Calculated properties

tetragonal Au₂CuFe (P4/mmm, tetragonal)
functional: r2SCAN
net magnetic moment μ: 0.80 Bohr magnetons per atom

AlB2-type chromium diboride (P6/mmm, hexagonal)
functional: PBEsol
net magnetic moment μ: 0.19 Bohr magnetons per atom

TiVS2Se2 (P-3m1)
functional: revTPSS
net magnetic moment μ: 0.14 Bohr magnetons per atom

L12 MnNi₃ (Pm-3m, cubic), -2% uniaxial strain parallel to [110]
functional: LDA (VWN)
net magnetic moment μ: 1.08 Bohr magnetons per atom
lab value: unstrained MnNi3 (Cu3Au type (L1_2), Pm-3m): saturation moment per atom = 1.02 μB

Sn3VS7Te (P3m1)
functional: LDA
net magnetic moment μ: 0.10 Bohr magnetons per atom

tetragonal Ba₂O₆RuSr (I4/m, tetragonal), -1% (001) biaxial strain
functional: r2SCAN
remark: not the ground state
net magnetic moment μ: 0.20 Bohr magnetons per atom

tetragonal AuCuGeMnSe₄ (I-4, tetragonal)
functional: HSE06
net magnetic moment μ: 0.62 Bohr magnetons per atom

trigonal Ba₂CoO₂Se₂Zn (P3m1, trigonal)
functional: HLE17
remark: not the ground state
net magnetic moment μ: 0.37 Bohr magnetons per atom

Bi2CuO4 (P4/ncc)
functional: HISS
remark: not the ground state
net magnetic moment μ: 0.14 Bohr magnetons per atom

MoCl3 (R-3c)
functional: r²SCANh
net magnetic moment μ: 0.00 Bohr magnetons per atom

tetragonal Co₃Ni₂Pt (P4/mmm, tetragonal)
functional: PBEsol+SOC
net magnetic moment μ: 1.13 Bohr magnetons per atom

monoclinic AlAs₄GaInV (Pm, monoclinic), +2.4% strain along [100], no Poisson relaxation
functional: r2SCAN
net magnetic moment μ: 0.25 Bohr magnetons per atom

orthorhombic Cr₂MgO₅ (Cmcm, orthorhombic), constrained to the MgV₂O₅ lattice
functional: HSE06
net magnetic moment μ: 0.50 Bohr magnetons per atom

Ni2SiO4 (Fd-3m), +1.6% biaxial strain in the (110) plane, other dimensions held
functional: TASK
net magnetic moment μ: 0.57 Bohr magnetons per atom

Cr2IrAu5 (I4/mmm)
functional: WC
net magnetic moment μ: 0.99 Bohr magnetons per atom

rhombohedral IrLa₆O₁₂ (R-3, rhombohedral), +2.4% uniaxial strain parallel to [0001]
functional: r²SCAN+D3(BJ)-ATM
net magnetic moment μ: 0.16 Bohr magnetons per atom

rhombohedral Ge₂MnSe₄ (R-3m, rhombohedral), at p = 2 GPa
functional: SOGGA
net magnetic moment μ: 0.47 Bohr magnetons per atom

CuHfO3 (R3c)
functional: PBEsol
net magnetic moment μ: 0.19 Bohr magnetons per atom

cubic MoRu (Pm-3m, cubic)
functional: PBEsol
remark: doubtful
net magnetic moment μ: 0.31 Bohr magnetons per atom

monoclinic Co₅Ni (P2/m, monoclinic)
functional: PBEsol
net magnetic moment μ: 1.45 Bohr magnetons per atom

rhombohedral AlCrF₆ (R-3, rhombohedral)
functional: LDA
net magnetic moment μ: 0.38 Bohr magnetons per atom

cubic nickel germanate (Fd-3m, cubic)
functional: PBEsol+U
net magnetic moment μ: 0.57 Bohr magnetons per atom

hexagonal Al₃Hf₂Mn₂ (P6/mmm, hexagonal)
functional: HSE06
remark: not the ground state
net magnetic moment μ: 0.99 Bohr magnetons per atom

trigonal S₅TeV₂Zr (P3m1, trigonal)
functional: rVV10
net magnetic moment μ: 0.19 Bohr magnetons per atom